{"formula": "monoclinic intermetallic Ta₂Ni₉Cu", "sg": "C2/m", "xc": "r²SCAN, from the optical spectrum", "intraband plasma frequency [eV]": 3.45}
{"formula": "hexagonal titanium rhenium silicide (TiReSi)", "sg": "P6̄2m", "xc": "r²SCAN, from the optical spectrum", "intraband plasma frequency [eV]": 2.28}
{"formula": "LuFe2Al10", "sg": "Cmcm", "xc": "r²SCAN, from the optical spectrum", "intraband plasma frequency [eV]": 2.00}
{"formula": "orthorhombic intermetallic Sr₃Au₈Sn₃", "sg": "Pnnm", "xc": "r²SCAN, from the optical spectrum", "intraband plasma frequency [eV]": 3.06}
{"formula": "CaGaGe", "sg": "P63/mmc", "xc": "r²SCAN, from the optical spectrum", "intraband plasma frequency [eV]": 2.24}
{"formula": "orthorhombic holmium tungsten carbide (HoWC₂)", "sg": "Pnma", "xc": "r²SCAN, from the optical spectrum", "intraband plasma frequency [eV]": 3.31}
{"formula": "tetragonal palladium selenide (Pd₄Se)", "sg": "P4̄2₁c", "xc": "r²SCAN+rVV10, from the optical spectrum", "intraband plasma frequency [eV]": 2.61}
{"formula": "tetragonal tantalum germanide (Ta₅Ge₃)", "sg": "I4/mcm", "xc": "r²SCAN, from the optical spectrum", "intraband plasma frequency [eV]": 4.03}
{"formula": "orthorhombic tantalum boride (Ta₈B₁₁)", "sg": "Imm2", "xc": "r²SCAN, from the optical spectrum", "intraband plasma frequency [eV]": 4.17}
{"formula": "Nd2RhAg", "sg": "P21/m", "case": "wavelength: 300, thickness: 10", "xc": "r²SCAN, from the optical spectrum", "intraband plasma frequency [eV]": 3.80}
{"formula": "cubic intermetallic Mg₃TiNi₂", "sg": "Fd3̄m", "xc": "r²SCAN, from the optical spectrum", "intraband plasma frequency [eV]": 2.67}
{"formula": "monoclinic Sc₃Te₂Se", "sg": "C2/m", "xc": "r²SCAN, from the optical spectrum", "intraband plasma frequency [eV]": 1.86}
{"formula": "orthorhombic Sc₃GeS₂", "sg": "Immm", "case": "wavelength: 633, thickness: 10", "xc": "PBEsol, from the optical spectrum", "intraband plasma frequency [eV]": 4.15}
{"formula": "hexagonal niobium molybdenum sulfide (NbMoS₄)", "sg": "P6̄m2", "xc": "r²SCAN, from the optical spectrum", "intraband plasma frequency [eV]": 2.28}
{"formula": "CaBe2Ge2-type SrPd₂Sb₂", "xc": "r²SCAN, from the optical spectrum", "intraband plasma frequency [eV]": 4.07}
{"formula": "monoclinic strontium gallium germanide (Sr₃GaGe₃)", "sg": "C2/m", "xc": "r²SCAN, from the optical spectrum", "intraband plasma frequency [eV]": 1.52}
{"formula": "tetragonal intermetallic FeCo₂", "sg": "I4/mmm", "xc": "r²SCAN, from the optical spectrum", "intraband plasma frequency [eV]": 7.27}
{"formula": "orthorhombic intermetallic MoIr₂", "sg": "Pnma", "xc": "r²SCAN, from the optical spectrum", "intraband plasma frequency [eV]": 3.91}
{"formula": "La2YIr", "sg": "Pnma", "xc": "r²SCAN, from the optical spectrum", "intraband plasma frequency [eV]": 2.03}
{"formula": "orthorhombic strontium gold arsenide (Sr₂Au₃As)", "sg": "Fmmm", "xc": "r²SCAN+rVV10, from the optical spectrum", "intraband plasma frequency [eV]": 3.17}
{"formula": "HoAu3Ga7", "sg": "R-3c", "xc": "r²SCAN, from the optical spectrum", "intraband plasma frequency [eV]": 3.66}
{"formula": "Ca3Ni4B4N3", "sg": "I4/mmm", "xc": "r²SCAN, from the optical spectrum", "intraband plasma frequency [eV]": 3.47}
{"formula": "monoclinic intermetallic Zr₂Cu₇", "sg": "C2/m", "xc": "r²SCAN, from the optical spectrum", "intraband plasma frequency [eV]": 3.61}
{"formula": "hexagonal Co₂Ge", "sg": "P6₃/mmc", "xc": "r²SCAN, from the optical spectrum", "intraband plasma frequency [eV]": 2.68}